Simulation summary

- Ti<sub>6</sub>Mn<sub>5</sub>Pt in Immm: r2SCAN total magnetic moment per atom 0.2 μB/atom